First-principles data

We ran r2SCAN+rVV10 on a surface O atom (bonded to 2 Hf, and to Hf of the adsorbate; 0.7 Å below the adsorbate-free surface's top heavy atom) beside the adsorbed product of the step (O)2Hf(C5H5)(NMe2)* + H2O → (O)2Hf(C5H5)(OH)* + HNMe2 (earlier: HfCp(NMe2)3 binds at O-H and loses NMe2 as HNMe2, then the grafted group loses NMe2 as HNMe2 to another O-H) on hydroxyl-covered monoclinic HfO₂(1̄11) with OH densities of 2.3 nm⁻² (terminal) and 2.3 nm⁻² (bridging) (coverage 0.76 per nm²) (remark: the product may have lower forms) and found that its shortest O–Hf bond length is 2.10 Å, its longest O-Hf bond distance is 2.11 Å and its O–Hf(ads) bond length is 2.07 Å.